First-principles data

Crystal	Space group	Case	Functional	Result
Al4In3P3As4	R3m	uniaxially strained by -1.6% along [0001]	PET-OMat-S (machine-learned potential)	volume 24 Å³/atom
lanthanum scandium oxide (La3ScO6)	Cm	-	PBEsol	formation energy -3.5 eV/atom